Relaxed structures from a DFT study of interstitial C near the interface of nitrided SiO2 on the polar faces of 4H-SiC

They can include metastable forms and reference structures, such as a clean host or a free molecule. Learned potentials proposed many of the starting structures, and made any amorphous part.

A periodic cell (C84H3N13O62Si122, charge +2), relaxed in r2SCAN:
284
Lattice="11.0972 0 0 -0.4268 11.089 0 -0.4669 -0.38 26.8402" pbc="T T T"
C 7.995 0.706 0.539
C 2.038 2.062 0.703
C 6.357 6.513 0.736
C 3.299 7.288 0.675
C 0.221 7.951 0.67
C 10.142 2.942 0.786
N 5.02 1.383 0.912
C 1.23 5.058 0.851
N 8.387 8.789 0.874
N 5.42 9.569 0.851
N 2.464 10.255 0.929
N 10.555 10.975 0.887
N 7.109 3.609 0.966
N 4.209 4.285 0.963
N 9.264 5.824 0.997
Si 5.044 7.852 1.245
Si 7.116 10.012 1.229
Si 1.59 0.33 1.336
Si 9.74 1.14 1.288
Si 6.694 1.905 1.336
Si 3.77 2.591 1.34
Si 2.009 8.554 1.304
Si 10.059 9.292 1.268
Si 4.154 10.764 1.333
Si 0.777 3.332 1.406
Si 8.79 4.136 1.412
Si 5.857 4.779 1.418
Si 2.96 5.515 1.403
Si -0.144 6.25 1.442
Si 8.063 7.077 1.379
C 1.592 0.383 3.235
C 9.698 1.137 3.204
C 6.724 1.86 3.235
C 3.727 2.593 3.249
C 5.016 7.77 3.173
C 2.012 8.499 3.209
C 10.139 9.241 3.194
C 7.144 10.029 3.171
C 4.16 10.741 3.227
C 0.76 3.334 3.282
C 8.845 4.089 3.29
C 5.871 4.828 3.294
C 2.899 5.561 3.279
C -0.104 6.286 3.302
C 7.996 7.056 3.264
Si 6.718 8.298 3.832
Si 3.741 9.011 3.814
Si 0.738 9.744 3.835
Si 8.851 10.491 3.816
Si 6.294 0.143 3.854
Si 3.302 0.871 3.867
Si 0.314 1.607 3.865
Si 8.421 2.355 3.872
Si 5.44 3.09 3.882
Si 2.468 3.828 3.893
Si 10.561 4.558 3.896
Si 7.571 5.329 3.903
Si 4.599 6.064 3.881
Si 1.61 6.784 3.869
Si 9.704 7.538 3.873
C 3.761 9.013 5.719
C 0.748 9.74 5.743
C 8.848 10.487 5.738
C 6.298 0.142 5.767
C 3.305 0.873 5.776
C 0.313 1.608 5.772
C 8.427 2.353 5.779
C 5.445 3.093 5.784
C 2.459 3.833 5.79
C 10.562 4.562 5.789
C 7.572 5.325 5.798
C 4.594 6.064 5.784
C 1.608 6.791 5.769
C 9.705 7.536 5.774
C 6.72 8.282 5.757
Si -0.111 6.292 6.348
Si 2.069 8.526 6.311
Si 10.128 9.268 6.346
Si 1.595 0.373 6.372
Si 9.704 1.113 6.378
Si 6.722 1.862 6.398
Si 3.74 2.6 6.395
Si 0.75 3.334 6.394
Si 8.845 4.083 6.391
Si 5.864 4.823 6.404
Si 2.889 5.56 6.391
Si 7.996 7.049 6.397
Si 5.021 7.785 6.382
Si 7.144 10 6.382
Si 4.167 10.734 6.375
C 2.099 8.536 8.191
C 1.591 0.365 8.277
C 9.7 1.1 8.277
C 6.719 1.864 8.302
C 3.738 2.603 8.289
C 0.742 3.34 8.297
C 8.841 4.09 8.28
C 5.856 4.821 8.307
C 2.882 5.561 8.294
C -0.114 6.303 8.258
C 8 7.043 8.316
C 5.021 7.779 8.293
C 10.136 9.266 8.277
C 7.148 9.994 8.295
C 4.167 10.734 8.29
Si 0.389 8.046 8.613
Si -0.109 -0.107 8.926
Si 7.993 0.63 8.928
Si 5.009 1.372 8.923
Si 2.04 2.081 8.884
Si 10.099 2.834 8.865
Si 7.136 3.592 8.926
Si 4.151 4.324 8.941
Si 1.17 5.093 8.892
Si 9.279 5.802 8.921
Si 6.285 6.542 8.932
Si 3.323 7.278 8.902
Si 8.422 8.77 8.925
Si 5.437 9.497 8.926
Si 2.461 10.249 8.897
C 0.644 8.105 10.459
C 10.077 2.825 10.728
C 7.977 0.632 10.841
C 4.985 1.371 10.83
C 2.031 2.056 10.758
C 7.116 3.588 10.834
C 1.14 5.107 10.782
C 9.233 5.766 10.85
C 6.272 6.534 10.841
C 3.306 7.253 10.84
C 8.364 8.775 10.843
C 5.401 9.484 10.843
C 2.435 10.25 10.839
C -0.125 -0.121 10.865
C 4.13 4.326 10.86
Si 0.723 3.306 11.179
C -0.214 7.853 11.35
Si 1.58 0.388 11.522
Si 9.684 1.151 11.465
Si 6.684 1.869 11.457
Si 3.694 2.597 11.471
Si 8.825 4.014 11.463
Si 5.848 4.814 11.493
Si 2.838 5.53 11.511
Si 7.961 7.032 11.467
Si 5.012 7.747 11.5
Si 2.202 8.553 11.526
Si 7.073 10.02 11.479
Si 4.156 10.747 11.469
Si -0.229 5.989 11.699
Si 9.887 9.431 11.661
C 0.704 3.324 12.911
C 6.657 1.88 13.325
C 7.981 7.054 13.327
C 9.698 1.167 13.371
C 3.67 2.604 13.378
C 8.877 4.035 13.386
C 5.887 4.828 13.407
C 2.81 5.494 13.445
C 4.95 7.718 13.42
C 1.932 8.472 13.361
C 7.081 10.012 13.371
C 4.114 10.709 13.358
C 1.577 0.403 13.499
C 10.052 9.344 13.507
C -0.165 6.188 13.577
Si 0.342 1.815 13.926
Si 2.199 3.717 13.915
Si 6.224 0.166 13.983
Si 3.315 0.886 14.024
Si 8.367 2.353 13.963
Si 5.399 3.126 14.018
Si -0.404 4.318 14.015
Si 7.641 5.321 13.961
Si 9.633 7.576 14.036
Si 6.675 8.263 14.002
Si 3.676 8.983 13.95
Si 8.744 10.583 14.042
Si 4.54 5.956 14.081
Si 1.561 6.705 14.133
Si 0.699 9.751 14.113
C 0.735 3.241 15.242
H 6.68 8.25 15.481
O 3.599 0.968 15.643
O 8.344 2.206 15.598
O 7.949 5.449 15.565
O 3.46 8.939 15.558
N 6.254 0.422 15.716
O 4.537 5.688 15.713
N 9.471 7.777 15.727
O 8.489 10.762 15.655
N 5.338 3.11 15.769
N 0.727 9.411 15.836
N 1.637 6.791 15.889
Si 7.86 0.785 16.261
Si 5.008 1.475 16.328
H 0.735 3.193 16.33
Si 2.127 8.433 16.342
Si 8.974 6.306 16.488
O 10.36 5.438 16.707
Si -0.634 8.775 16.745
Si 4.99 4.505 16.769
Si 0.611 6.244 17.215
O 6.112 5.179 17.729
O 0.035 7.679 17.741
O 7.844 0.912 17.827
O 8.217 6.753 17.802
O 4.865 1.526 17.934
O 3.889 3.942 17.851
O 2.602 8.43 17.853
O 9.761 9.702 17.852
O 1.165 5.646 18.625
Si 6.858 6.343 18.575
O 5.948 7.675 18.72
O 0.278 0.658 18.85
Si 3.976 2.608 18.795
O 2.499 2.006 19.012
Si 7.594 0.394 19.337
Si 10.005 10.484 19.251
Si 2.464 8.859 19.401
O 6.009 10.341 19.363
O 2.069 10.426 19.388
Si 1.715 0.745 19.607
O 8.99 -0.235 19.797
Si 5.529 8.833 19.784
O 7.423 5.788 19.97
O 3.939 8.769 20.035
O 10.141 6.202 20.117
Si 0.681 6.365 20.052
O 1.418 7.832 20.103
O 7.399 1.74 20.194
O 4.645 2.836 20.232
O -0.386 9.806 20.576
Si 8.806 5.519 20.779
O 8.93 3.894 20.906
O 1.41 0.855 21.203
O 6.233 8.435 21.173
Si 7.92 2.716 21.392
O 1.202 5.635 21.399
Si 5.13 2.626 21.762
Si 0.205 10.658 21.854
O 6.549 3.39 21.953
O 5.427 1.077 22.157
O 8.587 6.173 22.227
O 7.585 10.434 22.165
O 8.665 1.836 22.533
Si 6.605 9.21 22.527
O 3.969 3.125 22.749
O 10.522 0.021 22.799
O 1.264 9.882 22.805
Si 8.97 0.32 23.017
Si 1.303 5.78 23.003
O 5.303 9.811 23.262
O 2.367 6.918 23.432
Si 5.271 0.241 23.536
Si 7.735 6.627 23.502
O 7.346 8.182 23.485
O 1.826 4.375 23.577
O 6.403 5.717 23.652
O -0.092 6.142 23.722
O 3.711 0.224 23.873
Si 3.186 3.663 24.043
Si 2.038 10.346 24.161
O 8.616 0 24.582
O 4.602 7.317 24.716
O 6.133 0.877 24.778
O 4.21 4.677 24.781
Si 5.308 5.857 24.819
O 8.638 6.53 24.82
Si 3.003 7.519 24.781
O 2.579 9.051 24.94
O 1.504 0.12 25.129
O 2.661 2.528 25.073
Si 10.133 6.052 25.08
O -0.048 2.153 25.196
O 8.271 2.371 25.346
Si 7.597 0.871 25.502
O 9.998 4.47 25.452
Si 1.429 1.648 25.663
Si 9.742 2.912 25.799
O 2.526 6.689 26.107
O -0.275 7.144 26.108
O 6.154 5.842 26.195
H 0.806 4.682 26.601

A periodic cell (C84H3N13O62Si122, charge +2), relaxed in r2SCAN:
284
Lattice="11.0972 0 0 -0.4268 11.089 0 -0.4669 -0.38 26.8402" pbc="T T T"
C 7.978 0.69 0.538
C 2.018 2.046 0.706
C 6.336 6.499 0.742
C 3.278 7.273 0.678
C 0.2 7.935 0.671
C 10.122 2.927 0.787
N 4.999 1.363 0.915
C 1.208 5.043 0.852
N 8.365 8.772 0.877
N 5.399 9.553 0.856
N 2.442 10.236 0.933
N 10.534 10.958 0.89
N 7.087 3.592 0.966
N 4.188 4.267 0.962
N 9.239 5.808 0.998
Si 7.097 9.995 1.232
Si 1.568 0.312 1.337
Si 9.72 1.123 1.29
Si 6.674 1.887 1.334
Si 3.75 2.573 1.34
Si 5.022 7.837 1.253
Si 1.986 8.536 1.308
Si 10.037 9.275 1.272
Si 4.133 10.744 1.337
Si 0.756 3.317 1.408
Si 8.768 4.12 1.414
Si 5.835 4.762 1.419
Si 2.94 5.497 1.402
Si -0.169 6.233 1.442
Si 8.041 7.061 1.387
C 1.57 0.363 3.238
C 9.675 1.119 3.205
C 6.702 1.842 3.236
C 3.708 2.575 3.248
C 4.989 7.755 3.181
C 1.984 8.478 3.214
C 10.115 9.224 3.197
C 7.123 10.013 3.175
C 4.136 10.718 3.236
C 0.738 3.318 3.283
C 8.822 4.072 3.291
C 5.849 4.812 3.295
C 2.879 5.542 3.276
C -0.133 6.268 3.299
C 7.973 7.042 3.271
Si 6.693 8.283 3.839
Si 3.707 8.987 3.826
Si 0.711 9.722 3.84
Si 8.83 10.472 3.827
Si 6.273 0.125 3.853
Si 3.28 0.854 3.862
Si 0.29 1.59 3.861
Si 8.399 2.338 3.874
Si 5.419 3.074 3.882
Si 2.447 3.809 3.891
Si 10.537 4.543 3.901
Si 7.55 5.314 3.905
Si 4.577 6.047 3.882
Si 1.581 6.756 3.864
Si 9.683 7.523 3.884
C 3.705 8.983 5.745
C 0.718 9.717 5.749
C 6.276 0.125 5.769
C 3.284 0.857 5.773
C 0.289 1.593 5.768
C 8.405 2.335 5.781
C 5.425 3.079 5.786
C 2.441 3.81 5.787
C 10.538 4.547 5.791
C 7.551 5.311 5.798
C 4.573 6.048 5.785
C 1.574 6.743 5.753
C 9.683 7.524 5.785
C 6.689 8.27 5.763
C 8.829 10.467 5.75
Si 1.568 0.359 6.345
Si 1.992 8.457 6.32
Si 9.681 1.096 6.382
Si 6.702 1.848 6.399
Si 3.722 2.583 6.393
Si 0.728 3.32 6.389
Si 8.824 4.069 6.39
Si 5.846 4.812 6.405
Si 2.869 5.537 6.384
Si -0.139 6.279 6.378
Si 7.972 7.038 6.4
Si 4.991 7.77 6.392
Si 10.109 9.246 6.388
Si 7.124 9.984 6.39
Si 4.146 10.713 6.351
C 1.982 8.424 8.204
C 1.58 0.349 8.264
C 9.69 1.095 8.281
C 6.701 1.851 8.306
C 3.727 2.587 8.296
C 0.73 3.318 8.287
C 8.82 4.078 8.276
C 5.842 4.815 8.309
C 2.87 5.534 8.28
C -0.145 6.284 8.271
C 7.976 7.042 8.309
C 4.987 7.772 8.308
C 10.116 9.258 8.308
C 7.12 9.989 8.306
C 4.142 10.711 8.286
Si 2.417 10.144 8.642
Si -0.117 -0.108 8.938
Si 7.984 0.625 8.931
Si 4.996 1.362 8.924
Si 2.029 2.073 8.881
Si 10.085 2.833 8.863
Si 7.126 3.589 8.927
Si 4.144 4.315 8.937
Si 1.156 5.08 8.874
Si 9.255 5.795 8.917
Si 6.27 6.542 8.937
Si 3.286 7.243 8.907
Si 0.273 7.994 8.899
Si 8.407 8.768 8.935
Si 5.418 9.488 8.938
C 2.346 9.825 10.509
C 10.076 2.851 10.724
C 7.986 0.645 10.844
C 5.022 1.421 10.843
C 2.037 2.13 10.765
C 7.14 3.622 10.834
C 1.157 5.125 10.752
C 9.258 5.811 10.832
C 6.272 6.564 10.842
C 3.294 7.229 10.845
C 0.248 8.009 10.836
C 8.421 8.796 10.841
C -0.093 -0.066 10.879
C 4.153 4.332 10.86
C 5.402 9.508 10.869
Si 0.699 3.383 11.172
C 2.513 10.783 11.314
Si 7.986 7.063 11.448
Si 9.687 1.171 11.461
Si 6.74 1.917 11.469
Si 3.712 2.633 11.495
Si 8.859 4.082 11.453
Si 5.867 4.842 11.491
Si 2.845 5.508 11.5
Si -0.15 6.262 11.497
Si 4.987 7.756 11.512
Si 1.929 8.254 11.531
Si 10.118 9.301 11.502
Si 7.143 10.011 11.482
Si 4.385 10.86 11.627
Si 1.409 0.669 11.726
C 0.722 3.34 12.905
C 6.69 1.905 13.341
C 7.997 7.077 13.311
C 9.718 1.198 13.364
C 3.686 2.628 13.403
C 8.897 4.075 13.374
C 5.902 4.849 13.403
C 2.821 5.518 13.435
C -0.131 6.278 13.447
C 4.969 7.734 13.425
C 1.971 8.511 13.365
C 10.115 9.331 13.403
C 7.119 10.026 13.373
C 4.174 10.741 13.458
C 1.556 0.476 13.636
Si 2.204 3.761 13.921
Si -0.387 4.422 13.926
Si 7.657 5.355 13.947
Si 6.303 0.19 14.037
Si 0.314 1.899 14.005
Si 8.406 2.39 13.967
Si 5.43 3.153 14.03
Si 9.668 7.604 13.984
Si 6.703 8.275 13.998
Si 3.697 8.985 13.957
Si 8.811 10.576 13.982
Si 3.342 0.93 14.098
Si 4.551 5.973 14.078
Si 1.562 6.735 14.119
Si 0.703 9.757 14.117
C 0.722 3.369 15.238
H 6.697 8.264 15.477
O 8.417 2.225 15.602
O 7.944 5.479 15.554
O 3.468 8.948 15.564
O 8.579 10.771 15.611
O 3.668 1.002 15.703
O 4.538 5.694 15.709
N 9.496 7.801 15.686
N 6.341 0.449 15.757
N 5.394 3.135 15.779
N 0.739 9.428 15.84
N 1.631 6.801 15.877
Si 7.968 0.791 16.261
H 0.708 3.36 16.326
Si 2.132 8.437 16.339
Si 5.094 1.506 16.362
Si 8.977 6.344 16.459
O 10.351 5.465 16.697
Si -0.63 8.794 16.733
Si 5.011 4.526 16.77
Si 0.605 6.26 17.207
O 6.129 5.207 17.722
O 0.036 7.698 17.734
O 7.964 0.903 17.83
O 3.911 3.951 17.848
O 8.222 6.806 17.773
O 2.613 8.409 17.848
O 9.76 9.715 17.846
O 4.95 1.566 17.967
O 1.159 5.655 18.615
Si 6.876 6.376 18.557
O 5.955 7.699 18.703
O 0.291 0.664 18.845
Si 4.005 2.624 18.802
O 2.536 1.992 18.988
Si 10.022 10.485 19.249
Si 7.637 0.4 19.333
O 6.039 10.36 19.337
Si 2.479 8.858 19.391
O 2.076 10.422 19.359
Si 1.734 0.744 19.59
O 9.016 -0.241 19.831
Si 5.546 8.857 19.766
O 7.444 5.813 19.947
Si 0.69 6.37 20.049
O 3.957 8.796 20.023
O 10.149 6.22 20.12
O 1.442 7.829 20.103
O 7.421 1.75 20.181
O 4.639 2.868 20.251
O -0.356 9.802 20.564
Si 8.812 5.533 20.773
O 8.934 3.908 20.9
O 1.435 0.852 21.19
O 6.253 8.453 21.152
Si 7.933 2.723 21.388
O 1.205 5.633 21.396
Si 5.136 2.633 21.772
Si 0.221 10.66 21.843
O 6.56 3.388 21.955
O 5.425 1.077 22.149
O 8.574 6.179 22.222
O 7.579 10.448 22.179
O 8.679 1.844 22.528
Si 6.603 9.214 22.52
O 10.53 0.024 22.779
O 3.983 3.122 22.773
O 1.272 9.883 22.801
Si 8.981 0.327 23.016
Si 1.298 5.774 23.001
O 5.286 9.803 23.24
O 2.356 6.917 23.437
Si 5.267 0.235 23.525
Si 7.722 6.627 23.498
O 7.332 8.182 23.482
O 1.826 4.37 23.571
O 6.389 5.718 23.654
O -0.101 6.127 23.72
O 3.71 0.227 23.876
Si 3.182 3.661 24.055
Si 2.037 10.346 24.161
O 8.636 0.008 24.585
O 4.59 7.316 24.724
O 6.136 0.857 24.767
O 4.198 4.678 24.798
Si 5.298 5.857 24.826
O 8.628 6.526 24.814
Si 2.991 7.517 24.786
O 2.574 9.051 24.943
O 1.497 0.117 25.125
O 2.646 2.528 25.082
Si 10.121 6.043 25.076
O -0.064 2.147 25.198
O 8.253 2.368 25.349
Si 7.594 0.86 25.5
O 9.981 4.462 25.454
Si 1.414 1.641 25.665
Si 9.725 2.904 25.802
O 2.507 6.686 26.108
O -0.29 7.133 26.108
O 6.145 5.841 26.201
H 0.783 4.666 26.601

A periodic cell (C84H3N13O62Si122, charge +2), relaxed in r2SCAN:
284
Lattice="11.0972 0 0 -0.4268 11.089 0 -0.4669 -0.38 26.8402" pbc="T T T"
C 7.958 0.721 0.526
C 1.995 2.079 0.704
C 6.316 6.538 0.741
C 3.258 7.308 0.68
C 0.181 7.972 0.669
C 10.1 2.96 0.777
C 1.188 5.081 0.848
N 4.973 1.398 0.906
N 8.344 8.81 0.874
N 5.375 9.589 0.853
N 2.42 10.272 0.933
N 10.513 10.993 0.883
N 7.062 3.63 0.953
N 4.161 4.307 0.963
N 9.222 5.849 0.994
Si 7.073 10.031 1.227
Si 1.545 0.346 1.333
Si 9.697 1.158 1.28
Si 6.651 1.922 1.318
Si 3.725 2.61 1.334
Si 4.999 7.874 1.255
Si 1.965 8.572 1.307
Si 10.016 9.311 1.266
Si 4.109 10.78 1.334
Si 0.733 3.355 1.398
Si 8.746 4.159 1.398
Si 5.811 4.801 1.41
Si 2.915 5.538 1.407
Si -0.186 6.274 1.44
Si 8.019 7.1 1.382
C 1.544 0.401 3.233
C 9.647 1.156 3.193
C 6.676 1.877 3.219
C 3.682 2.615 3.242
C 4.963 7.796 3.186
C 1.963 8.52 3.217
C 10.092 9.261 3.192
C 7.094 10.05 3.171
C 4.111 10.755 3.235
C 0.713 3.361 3.273
C 8.796 4.113 3.273
C 5.824 4.854 3.284
C 2.852 5.589 3.283
C -0.148 6.313 3.298
C 7.947 7.081 3.263
Si 0.262 1.632 3.841
Si 6.667 8.32 3.838
Si 3.681 9.027 3.837
Si 0.688 9.759 3.837
Si 8.801 10.508 3.814
Si 6.244 0.163 3.851
Si 3.256 0.894 3.855
Si 8.369 2.381 3.852
Si 5.399 3.115 3.865
Si 2.423 3.855 3.883
Si 10.51 4.589 3.886
Si 7.524 5.353 3.894
Si 4.553 6.087 3.884
Si 1.56 6.81 3.883
Si 9.656 7.557 3.873
C 0.253 1.643 5.742
C 8.796 10.501 5.732
C 6.241 0.161 5.775
C 3.256 0.9 5.767
C 8.367 2.382 5.751
C 5.409 3.121 5.759
C 2.417 3.863 5.776
C 10.506 4.604 5.77
C 7.523 5.349 5.785
C 4.549 6.089 5.786
C 1.555 6.816 5.794
C 9.652 7.551 5.765
C 6.66 8.304 5.762
C 3.679 9.027 5.767
C 0.69 9.76 5.753
Si 1.532 0.409 6.31
Si 9.635 1.143 6.333
Si 0.691 3.379 6.346
Si 6.671 1.887 6.391
Si 3.713 2.635 6.357
Si 8.796 4.111 6.375
Si 5.823 4.848 6.399
Si 2.849 5.589 6.399
Si -0.165 6.33 6.386
Si 7.944 7.069 6.395
Si 4.966 7.804 6.406
Si 1.974 8.539 6.379
Si 10.072 9.264 6.358
Si 7.092 10.016 6.388
Si 4.107 10.754 6.37
C 1.504 0.433 8.24
C 9.62 1.145 8.21
C 3.734 2.639 8.238
C 0.686 3.395 8.224
C 6.664 1.881 8.298
C 8.795 4.111 8.261
C 5.824 4.843 8.303
C 2.851 5.594 8.296
C -0.162 6.34 8.278
C 7.95 7.059 8.303
C 4.962 7.8 8.319
C 1.97 8.548 8.343
C 10.073 9.251 8.254
C 7.085 10.011 8.301
C 4.095 10.754 8.332
Si 2.018 2.206 8.74
Si 2.363 10.295 8.738
Si 10.843 -0.108 8.792
Si 10.06 2.863 8.826
Si 7.939 0.648 8.916
Si 4.967 1.396 8.94
Si 7.104 3.609 8.924
Si 4.127 4.354 8.938
Si 1.134 5.131 8.874
Si 9.241 5.822 8.919
Si 6.25 6.56 8.942
Si 0.254 8.042 8.947
Si 8.373 8.778 8.929
Si 3.271 7.303 8.97
Si 5.388 9.506 8.963
C 2.052 2.196 10.577
C 10.853 -0.117 10.666
C 10.078 2.841 10.687
C 1.151 5.123 10.748
Si 1.425 0.535 10.805
C 7.963 0.637 10.824
C 7.126 3.593 10.826
C 9.266 5.804 10.828
C 6.267 6.544 10.846
C 8.41 8.775 10.839
C 4.97 1.35 10.857
C 4.139 4.321 10.865
C 3.272 7.285 10.889
C 0.288 8.033 10.873
C 5.392 9.486 10.879
Si 0.711 3.361 11.129
Si 9.681 1.154 11.404
Si 8.858 4.063 11.426
Si 7.987 7.039 11.447
C 2.342 10.308 11.42
Si 6.698 1.873 11.46
Si 3.696 2.588 11.477
Si 5.864 4.816 11.487
Si 2.836 5.525 11.509
Si -0.13 6.27 11.5
Si 4.991 7.74 11.527
Si 10.119 9.276 11.476
Si 7.129 10.001 11.479
Si 1.967 8.405 11.625
Si 4.22 10.74 11.613
C 1.983 0.009 12.368
C 0.793 3.247 12.855
C 9.783 1.123 13.302
C 6.725 1.852 13.333
C 8.932 4.017 13.34
C 8.026 7.028 13.312
C 3.711 2.538 13.415
C 5.928 4.799 13.395
C 2.85 5.447 13.444
C 5.003 7.685 13.446
C 10.179 9.285 13.411
C 7.168 9.98 13.37
C -0.1 6.204 13.454
C 2.007 8.381 13.481
C 4.234 10.665 13.487
C 1.736 0.286 13.745
Si 0.4 1.788 13.916
Si 8.462 2.328 13.925
Si 2.245 3.681 13.907
Si -0.343 4.325 13.887
Si 7.689 5.294 13.933
Si 6.353 0.134 14.033
Si 5.472 3.102 14.025
Si 9.703 7.536 13.986
Si 6.74 8.231 14.002
Si 3.737 8.915 14.029
Si 8.867 10.521 13.966
Si 4.582 5.92 14.075
Si 3.491 0.841 14.196
Si 1.591 6.634 14.16
Si 0.763 9.576 14.234
C 0.751 3.255 15.188
O 7.969 5.4 15.543
H 6.747 8.234 15.482
O 8.504 2.174 15.561
O 3.512 8.862 15.641
O 8.664 10.729 15.598
O 4.571 5.652 15.707
N 9.533 7.715 15.694
N 6.429 0.412 15.759
O 3.778 0.967 15.79
N 5.468 3.104 15.778
N 1.651 6.684 15.925
N 0.768 9.31 15.941
Si 8.057 0.753 16.245
H 0.721 3.234 16.276
Si 5.218 1.485 16.399
Si 2.176 8.308 16.395
Si 9.005 6.251 16.456
O 10.368 5.361 16.716
Si 5.042 4.487 16.765
Si -0.623 8.683 16.79
Si 0.615 6.152 17.247
O 6.136 5.172 17.742
O 8.045 0.888 17.815
O 3.924 3.897 17.816
O 8.247 6.73 17.764
O 0.027 7.579 17.789
O 2.647 8.251 17.904
O 9.749 9.613 17.884
O 5.08 1.573 18.005
Si 6.893 6.349 18.555
O 1.166 5.565 18.665
O 5.99 7.687 18.679
O 0.327 0.582 18.805
Si 4.043 2.587 18.789
O 2.597 1.889 18.924
Si 7.671 0.393 19.314
O 2.095 10.332 19.334
O 6.076 10.346 19.306
Si 10.036 10.433 19.254
Si 2.514 8.776 19.42
Si 1.773 0.666 19.547
Si 5.585 8.844 19.747
O 9.045 -0.239 19.84
O 7.444 5.817 19.962
O 4 8.767 20.038
O 10.154 6.205 20.147
Si 0.696 6.319 20.077
O 7.427 1.739 20.163
O 1.471 7.768 20.151
O 4.604 2.881 20.258
O -0.347 9.764 20.578
Si 8.811 5.524 20.785
O 8.93 3.899 20.893
O 1.472 0.81 21.145
O 6.307 8.453 21.128
Si 7.925 2.716 21.373
O 1.195 5.579 21.427
Si 5.12 2.644 21.771
Si 0.234 10.652 21.833
O 6.552 3.386 21.936
O 5.402 1.085 22.136
O 8.571 6.16 22.24
O 7.596 10.45 22.183
O 8.668 1.85 22.524
Si 6.616 9.218 22.503
O 10.547 0.058 22.756
O 3.98 3.145 22.785
O 1.269 9.884 22.814
Si 8.995 0.339 23.011
Si 1.288 5.771 23.025
O 5.283 9.805 23.197
O 2.341 6.926 23.438
Si 5.263 0.232 23.505
Si 7.713 6.631 23.502
O 7.324 8.185 23.479
O 1.817 4.381 23.627
O 6.379 5.724 23.658
O -0.112 6.145 23.73
O 3.711 0.224 23.881
Si 3.184 3.671 24.076
Si 2.03 10.356 24.17
O 8.656 0.027 24.584
O 6.143 0.851 24.742
O 4.575 7.331 24.712
O 4.201 4.687 24.82
Si 5.288 5.877 24.826
O 8.613 6.547 24.824
Si 2.977 7.53 24.786
O 2.558 9.061 24.959
O 1.487 0.135 25.126
O 2.655 2.526 25.093
Si 10.107 6.067 25.082
O -0.071 2.172 25.191
O 8.243 2.386 25.334
Si 7.594 0.874 25.483
O 9.966 4.485 25.455
Si 1.404 1.661 25.663
Si 9.713 2.926 25.791
O 2.499 6.7 26.111
O -0.303 7.164 26.107
O 6.137 5.888 26.201
H 0.771 4.708 26.598
